We ran HSEsol on the (11-20) face of PbCdSeTe [#160] (thickness t = 4.3 Å) and found that its calculated electronic band gap is 2.16 eV.

When In2Ga4AlSb7 [R3m] is calculated with PET-MAD-S 1.6 (machine-learned potential), the bulk modulus B0 is 46 GPa.

When the (110) face of tetragonal lanthanum dicarbide (thickness t = 11.0 Å) is calculated with DFT (PBEsol), the mean distance to the closest neighbouring atom is 1.737 Å, the z_max − z_min of the slab's atomic positions is 8.336 Å and the minimum interatomic distance is 1.289 Å.

We ran PBE+D3(BJ) on the (100) face of GaAl2As3 [#44] (thickness t = 10.2 Å) and found that its calculated electronic band gap is 0.84 eV.

We ran DFT (r2SCAN) on La9Pd4Pt2 [#1] and found that its calculated electronic band gap is 0.00 eV.

When K3Sb [P63/mmc] is calculated with HSE06@PBE, the calculated minimum direct band gap is 1.006 eV. In experiments on it, the band gap is 1.1 eV (hexagonal, Na3As type, n-type).

We ran DFT (PBEsol) on the (11-20) face of Ga3AlAs4 [#156] (thickness t = 8.1 Å) and found that its electron affinity is 3.77 eV.

When a P-for-C substitution (P_C) in HfZrC2 [#166] (on 1 of 14 sublattice sites) is calculated with DFT (PBE), the D(E) averaged from about 0.4 eV below to about 0.4 eV above EF is 0.160 states/eV per atom.

When Bi2OSe2 [#129] is calculated with MACE-MPA-0 (machine-learned potential), the V/N is 24.6 Å³/atom.

When a nanosheet of tungsten disulphide (WS2) is calculated with WC, the electron affinity is 3.80 eV.

When a slab cut parallel to the (010) plane of CoFe (film thickness ~8 Å, {110}-oriented with respect to the parent cubic axes) is calculated with DFT (PBEsol) (remark: doubtful), the D(E) averaged from about 0.2 eV below to about 0.2 eV above EF is 0.896 states/eV per atom.

We ran DFT (r2SCAN) on Ru2CoNi [#47] and found that its D(E) averaged from about 0.4 eV below to about 0.4 eV above EF is 1.160 states/eV per atom, its degree of spin polarisation around EF is -4.99 % and its maximum site-projected spin moment is 1.674 μ_B.

We ran PET-MAD-S 1.6 (machine-learned potential) on Sb4As2PNF2 [#8] and found that its ΔHf is -0.41 eV/atom.

We ran DFT (r2SCAN) on a neutral Cu antisite on the S site (Cu_S) in lautite (CuAsS) (supercell size: 24 atoms) and found that its D(E) averaged from about 0.4 eV below to about 0.4 eV above EF is 0.165 states/eV per atom.

We ran DFT (PBE) on the (11-20) surface of ZrNbBSi [R3m] (6.8 Å film) and found that its mean distance to the closest neighbouring atom is 2.312 Å, its z_max − z_min of the slab's atomic positions is 5.764 Å and its minimum interatomic distance is 2.175 Å.

We ran DFT (PBE) on a Sn-for-Ti substitution (Sn_Ti) in HfTiSe2Te2 [#156] (on 1 of 4 sublattice sites) and found that its D(E) averaged from about 0.4 eV below to about 0.4 eV above EF is 0.295 states/eV per atom.

When NbWS4 [#8] is calculated with vdW-DF-cx, the D(E) averaged from about 0.2 eV below to about 0.2 eV above EF is 0.459 states/eV per atom.

We ran AM05 on Mn3Cu2AuSn2 [#6] and found that its net spin moment is 1.17 μB/atom.

When a (11-20) film of HfSiC2 (about 10 Å thick (on the ordered crystal's own axes)) is calculated with hybrid DFT (HSE06), the electron affinity is 2.54 eV.

When the (11-20) face of CuPt-ordered Ga2AsSb (thickness t = 8.5 Å) is calculated with DFT (PBE), the electron affinity is 3.95 eV.

When Ga3Al2PSb2As2 [#8] is calculated with DFT (PBE), the mean separation ⟨d⟩ between arsenic and its 4 closest neighbors is 2.507 Å and the mean separation ⟨d⟩ between antimony and its 4 closest neighbors is 2.652 Å.

We ran rev-vdW-DF2 on a (110) film of SnPbS2 (about 12 Å thick ({100} on the underlying cubic axes), with Mg for the outermost Pb) and found that its mean distance to the closest neighbouring atom is 2.610 Å, its z_max − z_min of the atomic positions is 9.005 Å and its nearest-neighbour distance from a substitution site to the rest of the slab is 2.409 Å.

We ran DFT (PBEsol) on InGa2AlO6 [#146] (remark: doubtful) and found that its orientationally averaged effective hole mass (harmonic average) is 1.610 m_e.

When the (010) face of ZrVSe4 [#7] (thickness t = 6.3 Å) is calculated with DFT (PBEsol), the surface energy per unit area is 0.73 J/m^2.

We ran DFT (PBE) on the (0001) face of Mn3Sn [#194] (thickness t = 6.4 Å) and found that its work function φ is 4.04 eV.

We ran WC on the (111) surface of fluorite CdF2 [Fm-3m] (15.6 Å film) and found that its IP is 8.18 eV. Measurements on CdF2 (Fm-3m) find an ionisation energy of 11.7 eV (photoemission threshold, UPS).

When a nanosheet of boron nitride (BN) [#187] (2 layers thick) is calculated with rev-vdW-DF2 (remark: doubtful), the electron affinity is 1.65 eV. As measured, BN (cubic, F-43m) has an electron affinity of -0.3 eV.

When the (11-20) face of rhombohedral antimony [#166] (thickness t = 17.3 Å) is calculated with PET-MAD-S 1.6 (machine-learned potential), the surface energy per unit area is 0.56 J/m^2.

We ran AM05 on a slab cut parallel to the (10-10) plane of PtCrSb2 (film thickness ~7 Å) and found that its D(E) averaged from about 0.2 eV below to about 0.2 eV above EF is 0.498 states/eV per atom, its degree of spin polarisation around EF is 34.00 % and its maximum site-projected spin moment is 3.072 μ_B.

When an Y-for-Ba substitution (Y_Ba) in frankdicksonite (barium fluoride) (on 1 of 8 sublattice sites) is calculated with AM05 (remark: doubtful), the net μ_spin per cell is 0.111 μ_B and the maximum site-projected spin moment is 0.015 μ_B.

When a neutral Pt-on-Cd antisite in YPtCd [I4mm] (27-atom cell, from the pure elements) is calculated with DFT (LDA) (remark: doubtful: it includes the strain energy of another functional's geometry), the formation enthalpy is -0.94 eV.

When the neutral Al vacancy (V_Al) (next to 2 Co, 4 Ir and 2 Ni) in IrCo2NiAl4 [#25] (supercell size: 32 atoms) is calculated with DFT (PBEsol), the D(E) averaged from about 0.4 eV below to about 0.4 eV above EF is 0.456 states/eV per atom, the degree of spin polarisation around EF is 5.80 % and the maximum site-projected spin moment is 0.221 μ_B.